DFT results

gaseous Ir(chd), name: (1,3-cyclohexadiene)iridium by r2SCAN-D4//ωB97X-D3(BJ) (remark: not checked against measurements) -> vertical ionization energy 6.37 eV, adiabatic ionization energy 6.17 eV, EA (vertical) 0.56 eV, AEA 0.73 eV, vertical detachment energy of the anion 0.81 eV
amorphous InGaZnO4 (cooled at 270 K/ps), Zn atom (bonded to 4 O; 3.58 Å from the defect) at an O vacancy holding one H (charge -1; as H on metal; the missing O was bonded to 2 In, 1 Ga and 1 Zn; nearest metals Zn at 1.8 Å, In at 1.8 Å, Ga at 1.9 Å, In at 2.7 Å and Ga at 3.3 Å) by r²SCAN (remark: not checked against measurements; a learned potential made the glass; it may ionize in a larger cell; metals trap two of the electrons, and in HSE06 such forms are almost never as stable as charge +1; includes a lasting rearrangement of the glass; without the cell's charged background, about 0.2 eV higher per unit of positive charge; with the core hole its sign may differ) -> initial-state ΔBE(Zn 1s) vs. the Zn mean in the defect-free film 0.16 eV, ΔEB(Zn 1s, initial state) with respect to the same site in the defect-free cell 0.18 eV
gas-phase reaction AlH2(CF3) → AlH2 + CF3 by r2SCAN-D4//PBE0-D3(BJ) (remark: not checked against measurements) -> bond strength as the dissociation enthalpy at T = 298 K 301.6 kJ mol⁻¹
interstitial O2 molecule in a-InGaZnO of composition In:Ga:Zn = 3:1:2, charge 0, as a triplet O2 molecule, with O bonded to In at 2.59 Å, and O bonded to no metal by r²SCAN (remark: a learned potential made the glass) -> length of the O-O bond 1.213 Å, highest harmonic frequency from a partial Hessian of the defect atoms only 1503 cm-1, average partial charge of that oxygen from Bader analysis -0.08 e